When the reaction O-H* + HfCl4 → O-HfCl3* + HCl at a full inhibitor layer of (dimethylamino)trimethylsilane (bound by SiMe3(NMe2) + H* → SiC3H9* + C2H7N; 2.0 per nm²) on β-Si3N4(0001) with mixed OH/NH termination (6.0 and 6.0 groups per nm², respectively) (1.50 nm² cell) is calculated with ωB97M-V//r²SCAN+rVV10 (remark: not checked against measurements; from a constrained structure, not a true saddle; the slab has a lower form), the transition-state energy (relative to the separated reactants) is 0.73 eV, the activation barrier (from the adsorbed state) is 1.13 eV and the shift of the transition-state energy by the inhibitor (inhibited less uninhibited surface, each at its best site) is 0.74 eV. When the GeH2(OH)-TeGeH3 + H2O2 reaction in water (Ge–Te bond oxidation, cluster model of GeTe) (3 further explicit waters, etchant at 1 mol/L, multistep oxidation) is calculated with ωB97M-V/C-PCM//B3LYP-D4 (remark: this method missed its lab check), the Gibbs energy of the fourth intermediate relative to the separated reactants (with the bond whole after the oxidant has split, 25 °C) is -122.0 kJ/mol, the Gibbs energy of the fifth transition state relative to the separated reactants (Ge-O forms, Ge-Te breaks and Te-O breaks, 25 °C) is -96.5 kJ/mol and the Gibbs energy of the product complex relative to the separated reactants (25 °C) is -205.8 kJ/mol. When the reaction Si2Cl6 → Si2Cl5* + Cl* on clean W(110) surface (1.13 nm² cell) is calculated with rev-vdW-DF2//r²SCAN+rVV10 (remark: not checked against measurements), the reaction energy (from the separated reactants to the adsorbed products) is -3.61 eV. We ran ωB97M-V//ωB97X-D3(BJ) on the reaction CuFCl(g) + e⁻ → CuCl(g) + F⁻(g) (remark: not checked against measurements) and found that its thermochemical threshold energy at 0 K is -0.03 eV.